Computed values

| Formula | Case | Theory | Remark | W–O distance for the scissile bond (attacked to departing atom) [angstrom] | d(W–H) between the attacked atom and the attacking atom from the molecule [angstrom] | Internuclear distance r between the attacking and transferred H atoms of the molecule [angstrom] | Distance between the leaving-group oxygen and the transferring hydrogen [angstrom] |
|---|---|---|---|---|---|---|---|
| amorphous WO3 | reaction W-O + H2 → W-H + H-O of one molecule with one W-O bond, at one 2.02 Å bond picked as typical, with the attacked W bonded to 5 O, and the leaving O to 2 W at an angle of 170° to the bond, with the molecule beside it, before it reacts | r2SCAN+rVV10 | a learned potential made the glass; its cells are open ones, with large voids | 2.02 | 3.25 | 0.75 | 2.98 |